LAK on r2SCAN geometries run on low-density a-InGaZnO4 (ρ = 5.24 g/cm³), O atom (bonded to 1 In, 1 Ga and 2 Zn; 2.56 Å from the defect) at an O vacancy (charge +2; the missing O was bonded to 2 Ga and 2 Zn; nearest metals Zn at 1.8 Å, Zn at 2.5 Å, Ga at 2.5 Å, Ga at 2.6 Å and Zn at 3.5 Å) (remark: such values missed their lab check; a learned potential made the glass; includes a lasting rearrangement of the glass) finished: ¹⁷O NMR quadrupolar coupling parameter C_Q = 3.09 MHz